Computed values

Calculations on RbCd<sub>7</sub>Tl<sub>3</sub>In<sub>3</sub>Sb<sub>13</sub> [No. 160] with r²SCAN+rVV10 yield a bulk modulus of 38 GPa.

Calculations on CsInO2 [Pbca] with r²SCAN+rVV10 yield a bulk modulus of 50 GPa.

Calculations on Pb<sub>3</sub>SnGe<sub>4</sub>Te<sub>8</sub> [No. 160] with r²SCAN+rVV10 yield a bulk modulus of 37 GPa.

Calculations on Cs<sub>2</sub>Cd<sub>3</sub>Te<sub>4</sub> (cesium cadmium telluride) [No. 13] with r²SCAN+rVV10 yield a bulk modulus of 20 GPa.

With r²SCAN, we obtain for NdSBr [No. 14] a bulk modulus of 42 GPa.

Calculations on TaMoCN [No. 156] with r²SCAN yield a bulk modulus of 355 GPa.

With r²SCAN+D4, we obtain for (BF<sub>3</sub>)(SOClF)(CF<sub>4</sub>)<sub>2</sub> [No. 1] a bulk modulus of 7 GPa.

With r²SCAN+U, we obtain for Y<sub>4</sub>Ni<sub>3</sub>HfO<sub>14</sub> (yttrium nickel hafnium oxide) [No. 166] a bulk modulus of 202 GPa.